Simulation summary

VPO₅ (vanadium oxyphosphate), 2D form; HSE12s; ionization potential: 9.1 eV
InSn₅, (010)-oriented film, thickness ≈ 14 Å, indexed as {110} in the underlying tetragonal cell, Pb substituted for the outermost Sn; GGA-PBEsol; density of states within about 0.2 eV of the Fermi level: 0.502 states/eV per atom
infinite-layer barium cuprate; GGA-PBEsol; density of states within about 0.4 eV of the Fermi level: 0.311 states/eV per atom; shear modulus (Hill average): 60.99 GPa; Young's modulus (Hill average): 155.0 GPa; elastic constant C11: 210.1 GPa; elastic constant C12: 101.6 GPa; elastic constant C13: 57.95 GPa
La₂ZnSi (P2₁/m, no. 11); OFR2; density of states within about 0.2 eV of the Fermi level: 0.858 states/eV per atom
(110) CoPt₂Cu surface (P4/mmm, no. 123), d_slab = 5.7 Å; HSE06 hybrid DFT; calculated band gap: 0.0 eV
Cd₅HgTe₆ (P31m, no. 157); Stillinger-Weber (force field); bulk modulus: 43 GPa
Cd₃HgZn₃S₇ (R3m, no. 160), neutral Cd vacancy (VCd) (site 2 of 3), simulation box of 42 atoms; r2SCAN meta-GGA; mean outward shift of the defect site's first shell of neighbours: -0.169 Å; largest shift of a host atom: 0.220 Å
Pt₅InBi (P4/mmm, no. 123), neutral Pt-on-Bi antisite defect (PtBi), vs. pure elements, 28 atoms/cell; GGA-PBEsol; formation energy: 1.2 eV
(112̄0) TlCrVI₆ surface (P312, no. 149), d_slab = 14.2 Å; GGA-PBEsol; magnetic moment: 0.7 μB/atom
(010) Y₆CuSe₃S₂ surface (C2/m, no. 12), d_slab = 17.8 Å; HISS; work function: 2.6 eV
(110) Cs₂PdS₂ surface (Cmc2₁, no. 36), d_slab = 10.6 Å; r2SCAN+SOC (remark: doubtful: it includes the strain energy of another functional's geometry); surface energy: 0.6 J/m2
NiGa₅ (I4/mcm, no. 140), Mn at the Ni position (MnNi), 1 out of 4; r2SCAN meta-GGA (remark: doubtful); density of states within about 0.4 eV of the Fermi level: 0.362 states/eV per atom
ZrPt₃Al₂ (P6₃/mmc, no. 194), Zn at the Al position (ZnAl), 1 out of 12; GGA-PBEsol; substitution energy: 0.9 eV
(110) ferroelectric orthorhombic zirconium oxide surface, d_slab = 3.6 Å; DFT-LDA; calculated band gap: 3.4 eV [observed: bulk ZrO2 (phase not stated): band gap = 5.8 eV (indirect)]
(110) cubic magnesium germanide surface, d_slab = 11.2 Å; HISS; electron affinity: 3.5 eV
(100) Y₂Pt₂Bi surface (P4/mbm, no. 127), d_slab = 11.8 Å; r2SCAN+SOC; density of states within about 0.2 eV of the Fermi level: 0.428 states/eV per atom